Ti adatom on a free-standing 1H-WS₂ monolayer containing a single top-layer S vacancy, where it lands from below / r²SCAN+rVV10 / net Bader charge of Ti 1.27 e / m_Hirshfeld(Ti) 1.88 Bohr magnetons / total magnetization 2 Bohr magnetons / shortest Ti-S distance 2.34 angstrom / shortest Ti-W distance 3.06 angstrom
TiSi₂(001) (Strukturbericht C54, clean surface), surface Ti atom (bonded to 6 Si, and to O and C of the adsorbate; level with the adsorbate-free surface's top heavy atom) beside reacted CoCp(CO)2 (split into C5H5Co (on Si and Ti), CO (on Ti) and CO (on Si and Ti)), coverage 0.64 per nm² / r²SCAN on r²SCAN+rVV10 geometries (remark: the thin slab distorts; the surface is metastable, as it has a lower form; other products may be lower) / Bader effective charge of titanium in the ground state 1.41 e / Bader charge on Ti in the core-hole state, including the charge of the hole 1.00 e
GaSb [F-43m], Ti on Ga's site at the antiphase boundary on (110), charge +1 / r²SCAN (VASP) / titanium Bader net charge at the nearest site to the fault plane 1.3 e / closest titanium–gallium contact at the position nearest the plane of the fault 2.584 angstrom / Ti off-site displacement (site nearest the fault plane) 0.12 angstrom / Bader charge on Ti in the bulk-like region far from the fault 1.3 e / minimum Ti–Sb distance far from the fault plane 2.696 angstrom / Ti off-site displacement (far from the fault plane) 0.02 angstrom
clean (100)-oriented TiN surface, surface Ti atom (bonded to 5 N, and to N of the adsorbate; level with the adsorbate-free surface's top heavy atom; one of 2 alike) beside the adsorbed product of the step HfCp(NMe2)3 → Hf(C5H5)(NMe2)2* + NMe2*, coverage 0.86 per nm² / r²SCAN on r²SCAN+rVV10 geometries (remark: the program warned about the relaxation's electronic state; the product may have lower forms) / Bader effective charge of titanium in the ground state 1.80 e / Bader charge on Ti in the core-hole state, including the charge of the hole 1.43 e / spread of the Ti 2p3/2 initial-state shifts across like atoms (highest minus lowest) 0.09 eV